According to r2SCAN+rVV10, rhombohedral ZnK4As2 (R-3m, #166) (temperature: 300) has a lattice contribution to the thermal conductivity at room temperature, maximized over direction (Boltzmann equation, r2SCAN functional) of 1.44 W/m-K, a lowest directional κL at room temperature (r2SCAN, phonon BTE) of 1.15 W/m-K, a max-to-min anisotropy ratio of the phonon thermal conductivity at room temperature from r²SCAN BTE calculations of 1.25, a direction-averaged phonon thermal conductivity of the isotopically pure crystal at room temperature from the Boltzmann transport equation with r2SCAN of 1.35 W/m-K, an average relative linewidth ⟨Γ/ω⟩ at room temperature from the r2SCAN phonon Boltzmann equation of 3.5 % and a phonon mean-free-path at a normalised accumulated thermal conductivity of 0.5 at room temperature (Peierls–Boltzmann equation, r²SCAN) of 14.0 nm. According to r²SCAN, zuktamrurite (FeP2) has a lattice contribution to the thermal conductivity at room temperature, maximized over direction (Boltzmann equation, r2SCAN functional) of 88.93 W/m-K, a phonon mean-free-path at a normalised accumulated thermal conductivity of 0.5 at room temperature (Peierls–Boltzmann equation, r²SCAN) of 65.4 nm and a direction-averaged phonon thermal conductivity of the isotopically pure crystal at room temperature from the Boltzmann transport equation with r2SCAN of 82.56 W/m-K. At the r²SCAN level, cubic LiGeB (F-43m, #216) (temperature: 300) shows a lattice contribution to the thermal conductivity at room temperature, maximized over direction (Boltzmann equation, r2SCAN functional) of 43.58 W/m-K, a lowest directional κL at room temperature (r2SCAN, phonon BTE) of 43.58 W/m-K, a max-to-min anisotropy ratio of the phonon thermal conductivity at room temperature from r²SCAN BTE calculations of 1.00, a direction-averaged phonon thermal conductivity of the isotopically pure crystal at room temperature from the Boltzmann transport equation with r2SCAN of 51.00 W/m-K, an average relative linewidth ⟨Γ/ω⟩ at room temperature from the r2SCAN phonon Boltzmann equation of 1.1 % and a phonon mean-free-path at a normalised accumulated thermal conductivity of 0.5 at room temperature (Peierls–Boltzmann equation, r²SCAN) of 198.1 nm. According to r²SCAN, eitelite Na2MgC2O6 has a lattice contribution to the thermal conductivity at room temperature, maximized over direction (Boltzmann equation, r2SCAN functional) of 3.53 W/m-K, a phonon mean-free-path at a normalised accumulated thermal conductivity of 0.5 at room temperature (Peierls–Boltzmann equation, r²SCAN) of 8.0 nm and a direction-averaged phonon thermal conductivity of the isotopically pure crystal at room temperature from the Boltzmann transport equation with r2SCAN of 3.26 W/m-K.